First-principles data

With DFT-r2SCAN, we obtain for an In atom (neighbours O at 2.02, 2.12, 2.12, 2.20 and 2.43 Å; nearest metal In at 3.02 Å; 5.57 Å from the defect) at an O vacancy holding one H (charge 0; as H on metal; the missing O was bonded to 1 In, 1 Ga and 1 Zn; nearest metals Zn at 1.4 Å, Ga at 2.0 Å, In at 3.0 Å, In at 3.2 Å and Ga at 3.3 Å) in non-crystalline InGaZnO₄ formed by cooling at 270 kelvin per picosecond (remark: not checked against measurements; a learned potential made the glass; it may ionize in a larger cell; this method's Ga and In couplings were 30 to 70% too small in two measured radicals; the isotropic part lacks core polarization; this form is never the stable one in HSE06) an isotropic hyperfine interaction with the indium-115 nucleus of 71.5 MHz, a weakest principal hyperfine coupling to the indium-115 nucleus of 70.5 MHz, an A_mid(¹¹⁵In) (hyperfine principal value of intermediate magnitude) of 70.7 MHz and a largest-magnitude eigenvalue of the In-115 hyperfine matrix of 73.4 MHz.
Calculations on an In atom (neighbours O at 2.07, 2.11, 2.13, 2.16 and 2.20 Å; nearest metal Zn at 2.97 Å; 4.69 Å from the defect) at an O vacancy (charge +1; the missing O was bonded to 2 Ga and 1 Zn; nearest metals Zn at 1.8 Å, Ga at 1.8 Å, Ga at 2.9 Å, Ga at 3.2 Å and Ga at 3.2 Å) in a-In–Ga–Zn–O with cation ratio In:Ga:Zn = 1:2:1 with LAK on r2SCAN geometries (remark: not checked against measurements; a learned potential made the glass; the isotropic part lacks core polarization; this form is never the stable one in HSE06) yield an isotropic hyperfine interaction with the indium-115 nucleus of 48.6 MHz, a weakest principal hyperfine coupling to the indium-115 nucleus of 45.3 MHz, an A_mid(¹¹⁵In) (hyperfine principal value of intermediate magnitude) of 45.7 MHz and a largest-magnitude eigenvalue of the In-115 hyperfine matrix of 54.8 MHz.